With PET-OMat-S (machine-learned potential), we obtain for Hf₂NbMoC₄ (space group R3m) a shear modulus (Hill average) of 174.9 GPa, a Young's modulus (Hill average) of 430.7 GPa, an elastic constant C11 of 484.4 GPa, an elastic constant C12 of 147.6 GPa, an elastic constant C13 of 165.6 GPa and an elastic constant C33 of 475.8 GPa.

With DFT-PBE, we obtain for NiAs-type MnSe (+1% uniaxial strain along [1-100], other dimensions held) a lowest optical phonon at the zone centre (negative if imaginary) of 72.34 cm⁻¹.